First-principles data

compound & symmetry & case & theory & result \\
\hline
orthorhombic Al6MoRu2 & Fmmm & (001)-plane biaxial strain: +1%, cell clamped out of plane & r2SCAN meta-GGA & mean distance to the nearest neighbour 2.589 Å; shortest distance from Mo to its first shell of neighbours 2.642 Å; longest distance from Mo to its first shell of neighbours 3.207 Å \\
trigonal BaO6RuSb2Sr2 & P3m1 & (0001)-plane biaxial strain: +3%, cell clamped out of plane & r2SCAN meta-GGA & mean distance to the nearest neighbour 2.225 Å; shortest distance from Sb to its first shell of neighbours 2.038 Å; longest distance from Sb to its first shell of neighbours 2.063 Å \\
KLiNb2S6 & R3 & +3% biaxial strain in the (10-10) plane, other dimensions held & r2SCAN meta-GGA & mean distance to the nearest neighbour 2.458 Å; shortest distance from K to its first shell of neighbours 3.323 Å; longest distance from K to its first shell of neighbours 3.381 Å \\
ZrTi6Sn4 & R-3m & +2% biaxial strain in the (0001) plane, other dimensions held & r2SCAN meta-GGA & mean distance to the nearest neighbour 2.848 Å; shortest distance from Ti to its first shell of neighbours 2.829 Å; longest distance from Ti to its first shell of neighbours 3.157 Å \\
trigonal HgPbS & P3m1 & same cell size and shape as HgGeS & r2SCAN+rVV10 & mean distance to the nearest neighbour 2.823 Å; mean distance from the Pb site to its 3 nearest neighbours 2.609 Å \\
2H-MoTe2 & - & (11-20)-plane biaxial strain: +1.5%, cell clamped out of plane & r2SCAN+rVV10 & mean distance to the nearest neighbour 2.725 Å; shortest distance from Mo to its first shell of neighbours 2.725 Å; longest distance from Mo to its first shell of neighbours 2.734 Å \\
cubic PtTi & P2_13 & same cell size and shape as PtAl & r2SCAN meta-GGA & mean distance to the nearest neighbour 2.592 Å; mean distance from the Ti site to its 7 nearest neighbours 2.610 Å \\
Ba2TlO3F & P4/nmm & on the lattice of Ba2InO3F & HSE06 hybrid DFT & mean distance to the nearest neighbour 2.318 Å; mean distance from the Tl site to its 5 nearest neighbours 2.143 Å \\
rhombohedral ordered Si0.5Ge0.1Sn0.4 & R3m & (10-10)-plane biaxial strain: +1%, cell clamped out of plane & r2SCAN meta-GGA & mean distance to the nearest neighbour 2.465 Å; shortest distance from Sn to its first shell of neighbours 2.590 Å; longest distance from Sn to its first shell of neighbours 2.862 Å \\
Bi2InGaC2O2 & P3m1 & on the lattice of Y2InGaC2O2 & DFT (PBEsol) & mean distance to the nearest neighbour 2.089 Å; mean distance from the Bi site to its 6 nearest neighbours 2.454 Å \\
VMo2S4 & C2/m & +2.4% uniaxial strain along [001], other dimensions held & DFT (PBEsol) & mean distance to the nearest neighbour 2.379 Å; shortest distance from S to its first shell of neighbours 2.365 Å; longest distance from S to its first shell of neighbours 2.595 Å \\
tetragonal HgMoZr2 & P4/mmm & same cell size and shape as MgZr2Mo & r2SCAN meta-GGA & mean distance to the nearest neighbour 2.941 Å; mean distance from the Hg site to its 14 nearest neighbours 3.257 Å \\
orthorhombic AgCa2CuLa2O8 & Amm2 & same cell size and shape as Ba2La2CuAgO8 & r2SCAN meta-GGA & mean distance to the nearest neighbour 2.169 Å; mean distance from the Ca site to its first shell of neighbours 2.720 Å \\
orthorhombic Fe5GePd6 & Immm & same cell size and shape as Fe5Ni6Ge & r2SCAN meta-GGA & mean distance to the nearest neighbour 2.472 Å; mean distance from the Pd site to its 12 nearest neighbours 2.521 Å \\
trigonal Hg3SSe5Zn3 & P3m1 & (0001)-plane biaxial strain: +3.6%, cell clamped out of plane & r2SCAN meta-GGA & mean distance to the nearest neighbour 2.558 Å; shortest distance from Zn to its first shell of neighbours 2.485 Å; longest distance from Zn to its first shell of neighbours 2.588 Å \\
triclinic AuClCs4I2 & P-1 & same cell size and shape as Rb4AuI2Cl & r2SCAN meta-GGA & mean distance to the nearest neighbour 3.488 Å; mean distance from the Cs site to its 6 nearest neighbours 3.564 Å \\